DFT results

## SrLiSb (P-6m2, hexagonal)
AFQMC results
cohesive energy: 3.047 eV/atom

## Ga5N2P2Sb (R3m, rhombohedral)
DFT-PBEsol results
formation energy: -0.08 eV/atom

## C15 ZrCo2, uniaxial strain ε = +0.8% along [001]
MS2 results
computed band gap: 0.00 eV

## Y4SbP2Se (P2/m), on the lattice of Y4AsP2Se
DFT-PBEsol results
remark: without LO-TO splitting
highest zone-center phonon: 319 cm-1